DFT results

When the aqueous cleavage of the Sn-O bond of Sn(OH)3-OGa(OH)2(H2O) (a cluster model of an oxide of In, Ga, Zn or Sn, such as IGZO or ITO) by HF with H3O⁺ (with 3 extra waters treated explicitly, 1 mol L⁻¹ preassembled etchant, metal first coordinates the incoming group) is calculated with PBE0-D3(BJ)/SMD//B3LYP-D4 (remark: this method missed its lab check; the change with temperature is unreliable; the metal has fewer neighbors than in many solids, so may react far more easily than its film; the metal may hold too few waters; ωB97M-V's barriers on metals are below measured ones; forms with a further bridge, which can be much lower, were left out), the per-bond log10 TST rate (rate in s⁻¹) for 1 M preassociated etchant at T = 80 °C is 5.6.